Calculated properties

At the r2SCAN ΔSCF on r2SCAN+rVV10 geometries level, a surface Co atom (bonded to 7 Si, and to C of the adsorbate; 0.4 Å below the adsorbate-free surface's top heavy atom) beside reacted CF3COOH (split into OH (on Co and Si) and C2F3O (on Co and Si)) on pristine CoSi₂(111) terminated by a complete Si–Co–Si triple layer (θ = 0.91 nm⁻²) (remark: its lab check passed, but had no case like this; other products may be lower) shows an EB(Co 2p3/2) − EB(substrate Co 2p3/2) of 0.49 eV, an initial-state term of ΔEB(Co 2p3/2) relative to the substrate line of 0.56 eV and a final-state component of the Co 2p3/2 CLS (referenced to the substrate line) of -0.07 eV.